Simulation summary

PBEsol predicts that hexagonal Ni5Gd (P6/mmm) (+3% strain along the [11-20] axis, no transverse cell relaxation) has a density of states N(E) averaged over approximately E_F ± 0.2 eV of 1.140 states/eV per atom, a spin polarization ratio near the Fermi energy of -15.69 %, a largest atomic spin magnetic moment of 6.871 μ_B, a strain energy of 8.863 meV atom⁻¹ and a tension-positive uniaxial stress of 6.936 GPa.
PBE predicts that trigonal NiPtFe (P3m1) has a lattice constant a of 2.673 angstrom, a c-axis lattice parameter of 6.362 angstrom, a ρ_calc of 13.06 g/cm³, an average distance from each atom to its closest neighbor of 2.547 angstrom, a minimum distance from Pt to its nearest neighbors of 2.673 angstrom and a longest Pt bond length in the first coordination shell of 2.706 angstrom.
PBE predicts that Pt3NiS4 (R3m) (remark: doubtful: it includes the strain energy of another functional's geometry) has an E_f of -0.28 eV/atom.
r2SCAN predicts that A15 Nb3Ge (Pm-3n) (remark: doubtful: the average over energy may be far from the value at the Fermi level itself, and can even change the other way) has a density of states N(E) averaged over approximately E_F ± 0.2 eV of 1.347 states/eV per atom.